the gas-phase reaction HfCp2Me2 + NH3 → HfCpMe2(NH2) + CpH
functional: r²SCAN-D4//PBE0-D3(BJ)
remark: not checked against measurements
heat of reaction at 298 K (ΔH, negative if exothermic): 82.4 kJ/mol

gas-phase reaction SiH2I2 → SiHI + HI
functional: RPBE//PBE0-D3(BJ)
remark: not checked against measurements
ΔH_rxn at 298 K: 223.2 kJ/mol

gas-phase reaction Bi(NHMe)3 → BiH(NHMe)2 + HN=CH2
functional: ωB97M(2)//PBE0-D3(BJ)
remark: not checked against measurements
heat of reaction at 298 K (ΔH, negative if exothermic): 108.2 kJ/mol

gas-phase reaction AlMe2(OMe) → AlHMe2 + HCHO
functional: CCSD(T)//PBE0-D3(BJ)
remark: not checked against measurements
heat of reaction at 298 K (ΔH, negative if exothermic): 224.9 kJ/mol

gas-phase reaction Al(CH3CH(CH3)O)(N(CH3)2)2 → AlH(N(CH3)2)2 + CH3C(CH3)O
functional: ωB97M-V//PBE0-D3(BJ) in PySCF
remark: not checked against measurements
ΔH_rxn at 298 K: 174.1 kJ/mol

the gas-phase protolysis Ir(EtCp)(chd) + HCOOH → Ir(HCOO)(chd) + EtCpH, EtCpH: 1-ethylcyclopentadiene, chd: 1,3-cyclohexadiene
functional: ωB97M-V//ωB97X-D3(BJ)
remark: this method missed its lab check on transition metals' reaction enthalpies
heat of reaction ΔH at 298 K: 125.4 kJ/mol
molar Gibbs energy change on reaction at 100 °C and a pressure of 1 bar: 116.8 kJ/mol
molar Gibbs energy change on reaction at 200 °C and a pressure of 1 bar: 114.5 kJ/mol
molar Gibbs energy change on reaction at 300 °C and a pressure of 1 bar: 112.3 kJ/mol
molar Gibbs energy change on reaction at 400 °C and a pressure of 1 bar: 110.1 kJ/mol

gas-phase reaction Al(N(CH3)2)F2 → Al(CH3N)F2 + CH3
functional: PBE0-D3(BJ)
remark: not checked against measurements
ΔH_rxn at 298 K: 364.0 kJ/mol
ΔS_rxn (298 K, 1 bar): 190 J/(mol K)

gas-phase reaction Ni(acac)2 + H2 → NiH(acac) + Hacac, acac: acetylacetonato
functional: ωB97M-V//PBE0-D3(BJ)
remark: not checked against measurements; unsure, as CCSD(T) disagrees; spin-contaminated; a ground state's spin is unsure
heat of reaction at 298 K (ΔH, negative if exothermic): 159.3 kJ/mol
free energy change ΔG for the reaction at 298 K, 1 bar: 126 kJ/mol
free energy change ΔG for the reaction at 500 K, 1 bar: 101 kJ/mol
free energy change ΔG for the reaction at 700 K, 1 bar: 78 kJ/mol

the gas-phase reaction Rh(CH2CHCH2)3 → Rh(CH2CHCH2)2 + CH2CHCH2
functional: r²SCAN-D4//PBE0-D3(BJ)
remark: not checked against measurements
ΔH_rxn at 298 K: 208.7 kJ/mol

gas-phase reaction SnH3(NEtMe) → SnH3(NHMe) + C2H4
functional: CCSD(T)//PBE0-D3(BJ)
remark: not checked against measurements
heat of reaction at 298 K (ΔH, negative if exothermic): 75.6 kJ/mol

gas-phase reaction Al(CH3)2Cp → Al(CH3) + cyclo[CH(CH3)CHCHCHCH]
functional: RPBE//PBE0-D3(BJ)
remark: not checked against measurements
ΔH_rxn at 298 K: 194.4 kJ/mol

gas-phase reaction Al(EtCp)(CH3)2 → Al(cyclo[C(CH2CH2)CHCHCHCH])(CH3) + CH4
functional: ωB97M-V//PBE0-D3(BJ)
remark: not checked against measurements
ΔH_rxn at 298 K: 61.1 kJ/mol